clean ruthenium (0001) surface, bis(cyclopentadienyl)cobalt adsorbed on a full inhibitor layer of acetylacetone (enol) (bound by Hacac → C5H7O2* + ½ H2; 2.5 per nm²), A = 1.57 nm², P = 10 Pa
functional: transition-state theory on r2SCAN+rVV10
remark: not checked against measurements; with estimated vibrations
log10 of the equilibrium fractional coverage by the intact molecule at 250 °C, ignoring reactions: -4.8

non-crystalline HfO2 with 6.7 surface OH groups per square nanometer, reaction OH* + toluidine → C7H8N* + H2O (toluidine = p-toluidine), A = 1.19 nm², P = 10 Pa
functional: transition-state theory on optB88-vdW//r2SCAN+rVV10
remark: r2SCAN+rVV10 missed its lab check on sticking probabilities; one patch of a glass that a learned potential made
log10 of the reverse rate constant in s⁻¹ at 250 °C: 12.9
lg of the reactive collision probability at the surface at 250 °C: -6.1

bare W(110), tricarbonyl(cycloheptatriene)molybdenum adsorbed on a full inhibitor layer of ethanol (bound by EtOH → C2H5O* + ½ H2; 6.7 per nm²), less one molecule per cell,, 1.48 nm² cell
functional: r2SCAN+rVV10
remark: it binds more strongly between the inhibitors; the reference layer relaxed to a lower form
d_min(O_molecule–H_inhibitor): 2.53 Å
Δz of the precursor's Mo from the undisturbed layer's top heavy atom, positive above it: 3.2 Å
net molecular charge in the adsorbed state (Bader partitioning): -0.30 e

TiN(111), with a full layer of O in the places of the next N, and H on one O in three, carrying the product of Ru(chd)(CO)3 → Ru(chd)(CO)2* + CO, reaction Ru(chd)(CO)2* + H2 → Ru(chd)(CO)(H2)* + CO, 0.93 nm² surface unit cell
functional: r2SCAN+rVV10
remark: the saddle may be that of another motion
Bader charge of the reacting Ru atom at the transition state: 0.63 e
Bader charge of the reacting C atom at the transition state: 1.19 e